BiIn3Au2Ag10 (Pmmm) | MACE-MPA-0 (machine-learned potential) | bulk modulus K: 72 GPa
Al3NiIn3Ge2 (P-62m) | DFT-r2SCAN | bulk modulus K: 76 GPa
FeTaScGe2 (C2/m) | DFT-PBEsol | bulk modulus K: 164 GPa
Mn4RhPt (F-43m) | PET-OMat-S (machine-learned potential) (remark: not the ground state) | bulk modulus K: 183 GPa
body-centered tetragonal In | optB88-vdW | bulk modulus K: 31 GPa; vs observed: bulk modulus = 41.1 GPa (tetragonal, 298 K)
IrMn2 (C2/m) | PET-OMat-S (machine-learned potential) | bulk modulus K: 260 GPa
Pd7Cu (I4/mmm) | DFT-PBEsol | bulk modulus K: 201 GPa
TiCuNS (R-3m) | PET-OMat-S (machine-learned potential) | bulk modulus K: 126 GPa
CoMn2Si3 (Cmmm) | PET-OMat-S (machine-learned potential) (remark: not the ground state) | bulk modulus K: 156 GPa
Mn3CrV2 (R-3m) | PET-OMat-S (machine-learned potential) | bulk modulus K: 213 GPa
CoCN2 (P6_3/mmc) | DFT-HSE06 | bulk modulus K: 176 GPa
SnZr2P (P6_3/mmc) | PET-OMat-S (machine-learned potential) | bulk modulus K: 104 GPa